{"compound": "monoclinic LiBO₂", "system": "N_O (4-fold site), substituted fraction x = 1/16", "method": "MACE-MPA-0+D3(BJ) (machine-learned potential)", "substitutional energy [eV]": 5.49}
{"compound": "ordered In₀.₅Al₀.₅Sb", "space_group": "R3m, No. 160", "system": "S_Sb (next to 3 Al and 1 In), substituted fraction x = 1/14", "method": "DFT-LDA", "remark": "doubtful: it includes the strain energy of another functional's geometry", "substitutional energy [eV]": -0.31}